Simulation summary

| Formula | Space group | experiment | Theory | Remark | Formation enthalpy [eV per atom] |
|---|---|---|---|---|---|
| Ta<sub>2</sub>TiB<sub>6</sub> (tantalum titanium boride) | R-3m | - | DFT-PBEsol | - | -0.9 |
| OsSi | Pm-3m | OsSi (P213): formation enthalpy -65.2 kJ/mol, or -0.338 eV/atom (298 K) | optB88-vdW | - | -0.1 |
| Hg4SeTe3 | P-4m2 | - | PET-OMAD-S (machine-learned potential) | - | -0.1 |
| GaAlSb<sub>2</sub> (gallium aluminum antimonide) | R3m | - | DFT (r2SCAN) | doubtful: it includes the strain energy of another functional's geometry | -0.2 |
| InBPSb | P3m1 | - | rSCAN | - | 0.0 |
| MgPb3S4 | Pm-3m | - | DFT-PBEsol | - | -0.7 |
| intermetallic Ru<sub>3</sub>Ir | P-6m2 | - | DFT-PBE | doubtful: it includes the strain energy of another functional's geometry | 0.0 |
| h-TiAl<sub>2</sub> | - | - | SevenNet-0 (machine-learned potential) | - | -0.5 |
| K<sub>4</sub>I<sub>3</sub>Cl | Pm-3m | - | DFT-PBEsol | - | -1.7 |
| Cd2TiSnO6 | R3 | - | DFT-PBEsol | - | -1.9 |
| Ru2RhNi | P3m1 | - | MACE-MPA-0 (machine-learned potential) | - | 0.1 |
| AgCuS (silver copper sulfide) | Cmcm | - | DFT (LDA) | doubtful: it includes the strain energy of another functional's geometry | -0.1 |
| alpha-BeSO<sub>4</sub> | - | formation enthalpy -288.05 kcal/mol (α, 298 K) | DFT-PBEsol | - | -1.9 |
| Al<sub>2</sub>PAs | R-3m | - | DFT (LDA) | doubtful: it includes the strain energy of another functional's geometry | -0.3 |
| TaNbN (tantalum niobium nitride) | P4/nmm | - | DFT-PBEsol | - | -0.8 |
| ZnO (zinc oxide) | - | formation enthalpy -348.28 kJ/mol (zincite, 298 K) | DFT-PBEsol | - | -1.5 |